Simulation summary

We ran scalar-relativistic MP2 on an isolated system of one neutral manganese atom and one neutral palladium atom (lowest electronic state found, relative to the separate atoms) (remark: not checked against measurements; far from CCSD(T), as second order isn't enough) and found that its interatomic potential at 1.4 Å is 16.24 eV.

We ran scalar-relativistic LDA on an isolated system of one neutral selenium atom and one neutral zirconium atom (lowest electronic state found, relative to the separate atoms) (remark: not checked against measurements) and found that its interatomic potential at 1.3 Å is 45.14 eV, its interatomic potential at 1.4 Å is 28.53 eV, its interatomic potential at 1.5 Å is 16.52 eV, its interatomic potential at 1.6 Å is 8.126 eV, its interatomic potential at 1.8 Å is -1.259 eV and its interatomic potential at 2 Å is -5.137 eV.

When an isolated system of one neutral silicon atom and one neutral iodine atom (lowest electronic state found, relative to the separate atoms) is calculated with scalar-relativistic r2SCAN (remark: not checked against measurements), the interatomic potential at 0.6 Å is 825.1 eV, the interatomic potential at 0.7 Å is 503.1 eV, the interatomic potential at 0.8 Å is 310.8 eV, the interatomic potential at 0.9 Å is 199.4 eV, the interatomic potential at 1 Å is 133.0 eV and the interatomic potential at 1.1 Å is 91.24 eV.

When an isolated pair of neutral C and Hf atoms (lowest electronic state found, relative to the separate atoms) is calculated with scalar-relativistic LDA (remark: not checked against measurements), the interatomic potential at 0.5 Å is 652.3 eV, the interatomic potential at 0.6 Å is 361.4 eV and the interatomic potential at 0.7 Å is 205.8 eV.

When an isolated system of one neutral sulfur atom and one neutral krypton atom (lowest electronic state found, relative to the separate atoms) is calculated with scalar-relativistic CCSD(T) (remark: not checked against measurements), the interatomic potential at 0.4 Å is 2120.2 eV, the interatomic potential at 0.45 Å is 1572.2 eV, the interatomic potential at 0.5 Å is 1161.3 eV, the interatomic potential at 0.6 Å is 650.0 eV, the interatomic potential at 0.7 Å is 397.2 eV and the interatomic potential at 0.8 Å is 260.7 eV.

We ran scalar-relativistic ωB97M-V on an isolated system of one neutral copper atom and one neutral iridium atom (lowest electronic state found, relative to the separate atoms) (remark: not checked against measurements) and found that its interatomic potential at 0.35 Å is 7828.4 eV, its interatomic potential at 0.4 Å is 5298.3 eV, its interatomic potential at 0.45 Å is 3716.4 eV, its interatomic potential at 0.5 Å is 2672.4 eV, its interatomic potential at 0.6 Å is 1414.0 eV and its interatomic potential at 0.7 Å is 765.6 eV.

We ran scalar-relativistic Hartree-Fock on an isolated system of one neutral silicon atom and one neutral phosphorus atom (lowest electronic state found, relative to the separate atoms) (remark: not checked against measurements) and found that its interatomic potential at 1.5 Å is 5.422 eV, its interatomic potential at 1.6 Å is 2.390 eV and its interatomic potential at 1.8 Å is -0.431 eV.

When an isolated system of one neutral beryllium atom and one neutral boron atom (lowest electronic state found, relative to the separate atoms) is calculated with scalar-relativistic PBE0 (remark: not checked against measurements), the interatomic potential at 0.25 Å is 383.9 eV, the interatomic potential at 0.3 Å is 261.3 eV, the interatomic potential at 0.35 Å is 183.3 eV, the interatomic potential at 0.4 Å is 132.3 eV, the interatomic potential at 0.45 Å is 98.17 eV and the interatomic potential at 0.5 Å is 74.89 eV.

When an isolated system of one neutral barium atom and one neutral tantalum atom (lowest electronic state found, relative to the separate atoms) is calculated with scalar-relativistic PBE0 (remark: not checked against measurements), the interatomic potential at 0.9 Å is 491.1 eV, the interatomic potential at 1 Å is 313.5 eV and the interatomic potential at 1.1 Å is 203.1 eV.

When an isolated pair of neutral Cs atoms (lowest electronic state found, relative to the separate atoms) is calculated with scalar-relativistic MP2 (remark: not checked against measurements), the interatomic potential at 4 Å is -0.061 eV.

When an isolated pair of neutral Cs and Re atoms (lowest electronic state found, relative to the separate atoms) is calculated with scalar-relativistic r2SCAN (remark: not checked against measurements; lacks spin-orbit coupling, which matters here), the interatomic potential at 1.2 Å is 138.6 eV, the interatomic potential at 1.3 Å is 91.32 eV, the interatomic potential at 1.4 Å is 60.33 eV, the interatomic potential at 1.5 Å is 40.10 eV, the interatomic potential at 1.6 Å is 26.41 eV and the interatomic potential at 1.8 Å is 11.03 eV.

When an isolated system of one neutral iron atom and one neutral arsenic atom (lowest electronic state found, relative to the separate atoms) is calculated with scalar-relativistic LDA (remark: not checked against measurements), the interatomic potential at 0.6 Å is 748.2 eV, the interatomic potential at 0.7 Å is 443.8 eV, the interatomic potential at 0.8 Å is 266.8 eV, the interatomic potential at 0.9 Å is 160.4 eV, the interatomic potential at 1 Å is 96.23 eV and the interatomic potential at 1.1 Å is 57.55 eV.

When an isolated system of one neutral scandium atom and one neutral bismuth atom (lowest electronic state found, relative to the separate atoms) is calculated with scalar-relativistic LDA (remark: not checked against measurements), the interatomic potential at 0.3 Å is 9814.8 eV, the interatomic potential at 0.35 Å is 6586.9 eV, the interatomic potential at 0.4 Å is 4529.1 eV, the interatomic potential at 0.45 Å is 3210.2 eV, the interatomic potential at 0.5 Å is 2345.3 eV and the interatomic potential at 0.6 Å is 1320.6 eV.

We ran scalar-relativistic Hartree-Fock on an isolated system of one neutral krypton atom and one neutral barium atom (lowest electronic state found, relative to the separate atoms) (remark: not checked against measurements) and found that its interatomic potential at 2.4 Å is 3.529 eV, its interatomic potential at 2.6 Å is 1.993 eV, its interatomic potential at 2.8 Å is 1.178 eV, its interatomic potential at 3 Å is 0.747 eV, its interatomic potential at 3.25 Å is 0.474 eV and its interatomic potential at 3.5 Å is 0.331 eV.

When an isolated pair of neutral Sb and Hg atoms (lowest electronic state found, relative to the separate atoms) is calculated with scalar-relativistic MP2 (remark: not checked against measurements), the interatomic potential at 2.6 Å is 0.493 eV, the interatomic potential at 2.8 Å is 0.224 eV and the interatomic potential at 3 Å is 0.084 eV.

We ran scalar-relativistic r2SCAN on an isolated system of one neutral magnesium atom and one neutral chlorine atom (lowest electronic state found, relative to the separate atoms) (remark: not checked against measurements) and found that its interatomic potential at 0.4 Å is 996.1 eV, its interatomic potential at 0.45 Å is 754.4 eV, its interatomic potential at 0.5 Å is 558.4 eV, its interatomic potential at 0.6 Å is 314.7 eV, its interatomic potential at 0.7 Å is 189.1 eV and its interatomic potential at 0.8 Å is 120.7 eV.

We ran scalar-relativistic ωB97M-V on an isolated system of one neutral bromine atom and one neutral rhenium atom (lowest electronic state found, relative to the separate atoms) (remark: not checked against measurements) and found that its interatomic potential at 0.8 Å is 541.5 eV, its interatomic potential at 0.9 Å is 335.2 eV and its interatomic potential at 1 Å is 211.7 eV.

We ran scalar-relativistic r2SCAN on an isolated system of one neutral cadmium atom and one neutral barium atom (lowest electronic state found, relative to the separate atoms) (remark: not checked against measurements) and found that its interatomic potential at 2.4 Å is 2.070 eV, its interatomic potential at 2.6 Å is 1.113 eV, its interatomic potential at 2.8 Å is 0.491 eV, its interatomic potential at 3 Å is 0.172 eV, its interatomic potential at 3.25 Å is 0.023 eV and its interatomic potential at 3.5 Å is -0.094 eV.

We ran scalar-relativistic LDA on an isolated system of one neutral phosphorus atom and one neutral scandium atom (lowest electronic state found, relative to the separate atoms) (remark: not checked against measurements) and found that its interatomic potential at 1.6 Å is 1.793 eV, its interatomic potential at 1.8 Å is -2.450 eV and its interatomic potential at 2 Å is -4.103 eV.

When an isolated system of one neutral potassium atom and one neutral silver atom (lowest electronic state found, relative to the separate atoms) is calculated with scalar-relativistic LDA (remark: not checked against measurements), the interatomic potential at 2 Å is 0.315 eV, the interatomic potential at 2.2 Å is -0.974 eV and the interatomic potential at 2.4 Å is -1.619 eV.

When an isolated pair of neutral Ca and Ni atoms (lowest electronic state found, relative to the separate atoms) is calculated with scalar-relativistic Hartree-Fock (remark: not checked against measurements), the interatomic potential at 0.5 Å is 1053.2 eV, the interatomic potential at 0.6 Å is 550.0 eV, the interatomic potential at 0.7 Å is 299.2 eV, the interatomic potential at 0.8 Å is 173.8 eV, the interatomic potential at 0.9 Å is 107.1 eV and the interatomic potential at 1 Å is 68.50 eV.

When an isolated pair of neutral P and Tl atoms (lowest electronic state found, relative to the separate atoms) is calculated with scalar-relativistic PBE0 (remark: not checked against measurements; lacks spin-orbit coupling, which matters here), the interatomic potential at 1 Å is 139.8 eV, the interatomic potential at 1.1 Å is 89.26 eV, the interatomic potential at 1.2 Å is 57.82 eV, the interatomic potential at 1.3 Å is 37.63 eV, the interatomic potential at 1.4 Å is 24.33 eV and the interatomic potential at 1.5 Å is 15.45 eV.

We ran scalar-relativistic LDA on an isolated pair of neutral Ga and Cd atoms (lowest electronic state found, relative to the separate atoms) (remark: not checked against measurements) and found that its interatomic potential at 1.3 Å is 42.19 eV, its interatomic potential at 1.4 Å is 26.99 eV, its interatomic potential at 1.5 Å is 17.29 eV, its interatomic potential at 1.6 Å is 11.02 eV, its interatomic potential at 1.8 Å is 4.232 eV and its interatomic potential at 2 Å is 1.263 eV.

We ran scalar-relativistic PBE0 on an isolated system of one neutral fluorine atom and one neutral scandium atom (lowest electronic state found, relative to the separate atoms) (remark: not checked against measurements) and found that its interatomic potential at 0.125 Å is 9522.8 eV, its interatomic potential at 0.15 Å is 6975.0 eV, its interatomic potential at 0.2 Å is 4043.4 eV, its interatomic potential at 0.25 Å is 2522.0 eV, its interatomic potential at 0.3 Å is 1676.9 eV and its interatomic potential at 0.35 Å is 1178.9 eV.

When an isolated pair of neutral Na and La atoms (lowest electronic state found, relative to the separate atoms) is calculated with scalar-relativistic MP2 (remark: not checked against measurements), the interatomic potential at 1.8 Å is 7.468 eV and the interatomic potential at 2 Å is 3.933 eV.

We ran scalar-relativistic ωB97M-V on an isolated system of one neutral iron atom and one neutral palladium atom (lowest electronic state found, relative to the separate atoms) (remark: not checked against measurements) and found that its interatomic potential at 0.3 Å is 7713.5 eV, its interatomic potential at 0.35 Å is 5182.2 eV, its interatomic potential at 0.4 Å is 3601.5 eV, its interatomic potential at 0.45 Å is 2578.6 eV, its interatomic potential at 0.5 Å is 1898.0 eV and its interatomic potential at 0.6 Å is 1018.7 eV.

When an isolated pair of neutral Na and Hf atoms (lowest electronic state found, relative to the separate atoms) is calculated with scalar-relativistic MP2 (remark: not checked against measurements; lacks spin-orbit coupling, which matters here; less sure, as one determinant describes the pair poorly), the interatomic potential at 2.4 Å is 0.898 eV and the interatomic potential at 2.6 Å is 0.494 eV.

When an isolated system of one neutral argon atom and one neutral cesium atom (lowest electronic state found, relative to the separate atoms) is calculated with scalar-relativistic LDA (remark: not checked against measurements), the interatomic potential at 2 Å is 7.053 eV, the interatomic potential at 2.2 Å is 3.591 eV, the interatomic potential at 2.4 Å is 1.751 eV, the interatomic potential at 2.6 Å is 0.805 eV, the interatomic potential at 2.8 Å is 0.339 eV and the interatomic potential at 3 Å is 0.120 eV.

When an isolated system of one neutral magnesium atom and one neutral tungsten atom (lowest electronic state found, relative to the separate atoms) is calculated with scalar-relativistic LDA (remark: not checked against measurements; lacks spin-orbit coupling, which matters here), the interatomic potential at 0.9 Å is 161.4 eV, the interatomic potential at 1 Å is 105.4 eV, the interatomic potential at 1.1 Å is 69.52 eV, the interatomic potential at 1.2 Å is 45.23 eV, the interatomic potential at 1.3 Å is 29.65 eV and the interatomic potential at 1.4 Å is 19.83 eV.

When an isolated system of one neutral rhodium atom and one neutral iodine atom (lowest electronic state found, relative to the separate atoms) is calculated with scalar-relativistic CCSD(T) (remark: not checked against measurements), the interatomic potential at 1 Å is 270.6 eV, the interatomic potential at 1.1 Å is 174.4 eV, the interatomic potential at 1.2 Å is 111.8 eV, the interatomic potential at 1.3 Å is 71.78 eV, the interatomic potential at 1.4 Å is 45.05 eV and the interatomic potential at 1.5 Å is 27.84 eV.

When an isolated system of one neutral neon atom and one neutral tellurium atom (lowest electronic state found, relative to the separate atoms) is calculated with scalar-relativistic CCSD(T) (remark: not checked against measurements), the interatomic potential at 0.5 Å is 1015.1 eV, the interatomic potential at 0.6 Å is 581.9 eV, the interatomic potential at 0.7 Å is 358.4 eV, the interatomic potential at 0.8 Å is 229.1 eV, the interatomic potential at 0.9 Å is 143.9 eV and the interatomic potential at 1 Å is 89.27 eV.

We ran scalar-relativistic CCSD(T) on an isolated system of one neutral helium atom and one neutral vanadium atom (lowest electronic state found, relative to the separate atoms) (remark: not checked against measurements) and found that its interatomic potential at 1.3 Å is 3.254 eV, its interatomic potential at 1.4 Å is 2.133 eV, its interatomic potential at 1.5 Å is 1.468 eV, its interatomic potential at 1.6 Å is 1.053 eV, its interatomic potential at 1.8 Å is 0.665 eV and its interatomic potential at 2 Å is 0.535 eV.